BaRbPS4(0 1 1) surface (Pnma, orthorhombic), outermost layer Rb, subsurface S by r2SCAN+rVV10 => direction-averaged surface stress (tensile positive) 0.1 N/m
D03 Mg3La(1 0 0) surface, outermost layer a half layer of Mg, subsurface LaMg by r2SCAN => direction-averaged surface stress (tensile positive) 0.8 N/m
smirnite (Bi2O5Te), (1 2 0) slab, outermost layer Te, subsurface BiO by r2SCAN+rVV10 => direction-averaged surface stress (tensile positive) -0.3 N/m
Cu2TlS2(0 0 1) surface (I4/mmm, tetragonal), outermost layer a half layer of Tl, subsurface S by r2SCAN => direction-averaged surface stress (tensile positive) 0.1 N/m
sodium hydrogen difluoride(1 0 1) surface (Pnnm, orthorhombic), outermost layer F, subsurface NaH by r2SCAN => direction-averaged surface stress (tensile positive) 0.0 N/m
Zr6CN(10-10) surface (P-31c, trigonal), outermost layer Zr4C, subsurface Zr4N2 by r2SCAN => direction-averaged surface stress (tensile positive) 2.3 N/m
Sn2ZrBa3O9(10-10) surface (P-3m1, trigonal), outermost layer a half layer of O, subsurface BaSnO, 2 O and BaZrO by r2SCAN => direction-averaged surface stress (tensile positive) 0.0 N/m
gamma-Ta2Ba4O9(0001) surface (P6_3/m, hexagonal), outermost layer a half layer of Ba, subsurface 3 O by r2SCAN => direction-averaged surface stress (tensile positive) 0.3 N/m
Al2Ba3P4(0 1 1) surface (Pnma, orthorhombic), outermost layer Ba, subsurface AlP by r2SCAN+rVV10 => direction-averaged surface stress (tensile positive) 0.9 N/m
filled Re3B-type V3PN(1 0 0) surface, outermost layer V3PN, subsurface V3PN by r2SCAN => direction-averaged surface stress (tensile positive) 0.0 N/m
Ni5Ge(1 0 0) surface (C2/m, monoclinic), outermost layer a half layer of NiGe, subsurface 2 Ni by r2SCAN => direction-averaged surface stress (tensile positive) 2.9 N/m
Mn2HoGe2(1 0 1) surface (I4/mmm, tetragonal), outermost layer Ge, subsurface Mn by r2SCAN => direction-averaged surface stress (tensile positive) 1.2 N/m
Ba2MnIr3O12 (R-3m), (11-20) surface, ending in half a plane of O over half a plane of Ir, half a plane of O and Ba2MnIrO4 by r2SCAN => direction-averaged surface stress (tensile positive) 0.3 N/m
GaLa3(1 0 0) surface (Pm-3m, cubic), outermost layer a half layer of La, subsurface LaGa by r2SCAN => direction-averaged surface stress (tensile positive) 1.1 N/m
Ru3Mo(0001) surface (P6_3/mmc, hexagonal), outermost layer Ru3Mo, subsurface Ru3Mo by r2SCAN => direction-averaged surface stress (tensile positive) 2.7 N/m
rocksalt yttrium monophosphide(1 1 0) surface (Fm-3m, cubic), outermost layer a half layer of YP, subsurface YP by r2SCAN => direction-averaged surface stress (tensile positive) 0.6 N/m